First-principles data

amorphous InGaZnO4 (cooled at 270 K/ps), Zn atom (bonded to 4 O; 3.73 Å from the defect) at an O vacancy holding two H (charge 0; as two H on metals; the missing O was bonded to 2 Ga and 1 Zn; nearest metals Zn at 1.8 Å, Ga at 2.0 Å, Ga at 2.2 Å, In at 3.6 Å and Zn at 3.7 Å) by r2SCAN meta-GGA (remark: not checked against measurements; a learned potential made the glass; includes a lasting rearrangement of the glass; with the core hole its sign may differ) => initial-state Zn 1s core-level shift (CLS) from the mean Zn binding energy in the defect-free film 0.14 eV, Zn 1s binding energy shift without final-state effects, relative to the same atom in the absence of the defect -0.08 eV